With DFT-HSE06, we obtain for Ca on Al's site next to Zr on Al's site in wurtzite AlN (space group P63mc) (charge -1, spin 1/2, about Cs symmetry, nucleus: N with 4 Al at 1.92 to 1.95 Å and 1 Zr at 2.73 Å, 2.73 Å from the atom with the most spin) (remark: rough, as it's sensitive to the k-mesh) a principal ¹⁴N hyperfine value (smallest in size) of 2.20 MHz, a principal ¹⁴N hyperfine value (middle in size) of 2.33 MHz, a principal ¹⁴N hyperfine value (largest in size) of 4.52 MHz and a core-polarization part of the isotropic ¹⁴N hyperfine coupling of -0.25 MHz.
With DFT-HSE06, we obtain for Si on B's site next to Si on B's site in BN (space group F-43m) (charge +1, spin 1/2, about C2v symmetry, nucleus: N with 4 B at 1.57 to 1.58 Å, 2.93 Å from the atom with the most spin) a principal ¹⁴N hyperfine value (smallest in size) of 7.76 MHz, a principal ¹⁴N hyperfine value (middle in size) of 7.81 MHz, a principal ¹⁴N hyperfine value (largest in size) of 10.1 MHz and a core-polarization part of the isotropic ¹⁴N hyperfine coupling of -0.32 MHz.